{"formula": "tetragonal MoVAl", "sg": "I4mm, No. 107", "xc": "optB88-vdW", "DOS within ~0.2 eV of E_F [states/eV per atom]": 0.624, "average electron speed at the Fermi level [10⁵ m/s]": 2.730}
{"formula": "orthorhombic Cd3Hg3Zn2Se8", "sg": "Cmm2, No. 35", "case": "+2.4% biaxial strain in the (001) plane, other dimensions held", "xc": "Stillinger-Weber (force field)", "remark": "without LO-TO splitting", "highest Γ-point phonon frequency [1/cm]": 284}
{"formula": "CuBiO2", "sg": "P4mm", "xc": "GGA-PBEsol", "DOS within ~0.2 eV of E_F [states/eV per atom]": 0.185, "average electron speed at the Fermi level [10⁵ m/s]": 5.310}
{"formula": "orthorhombic AlB2N3", "sg": "Imm2, No. 44", "case": "+1.5% shear strain between [010] and [001]", "xc": "PBE+D3(BJ)", "m_h* (harmonic average over directions) [m₀]": 0.754}
{"formula": "trigonal Zn3SeTe2", "sg": "P3m1, No. 156", "xc": "DFT-LDA", "heat of formation [eV atom⁻¹]": -0.33}
{"formula": "In2AlGaTe6", "sg": "P1", "xc": "MACE-MPA-0 (machine-learned potential)", "G_H [GPa]": 12.73, "isotropic Young's modulus in the Voigt–Reuss–Hill (VRH) scheme [GPa]": 31.84, "ν (Hill average)": 0.251, "speed of sound (longitudinal, polycrystalline) [km/s]": 2.744, "polycrystalline transverse sound velocity [km/s]": 1.582, "Debye temperature derived from elastic moduli [K]": 158.9}
{"formula": "cubic BST50 (BaSrTi2O6)", "sg": "Fm-3m, No. 225", "case": "-3% biaxial strain in the (111) plane, other dimensions held", "xc": "rigid-ion Morse (force field)", "strain-induced change in total energy [meV per atom]": 31.80, "mean in-plane stress σ_∥ (positive = tensile) [GPa]": -14.67}
{"formula": "orthorhombic Fe2PtPd", "sg": "Pmm2, No. 25", "xc": "EAM (force field)", "remark": "without LO-TO splitting", "highest Γ-point phonon frequency [1/cm]": 259}